Calculated properties

Compound, Case, Method, Remark, ¹⁷O C_Q [MHz], Asymmetry parameter η of the electric field gradient tensor
amorphous InGaZnO4 (a-InGaZnO4), "O atom (bonded to 2 In and 2 Zn at 1.91 to 2.28 Å), defect-free, melt-quenched sample 6", r²SCAN, such values missed their lab check; a learned potential made the glass, -2.74, 0.61